Calculated properties

* MgAg$_{12}$Sn$_{3}$ (P4/mmm, no. 123), neutral point defect $\mathrm{Mg_{Ag}}$ (site 2 of 5), 32 atoms per supercell: DFT (r2SCAN) mean outward shift of the defect site's first shell of neighbours -0.004 Å, largest shift of a host atom 0.013 Å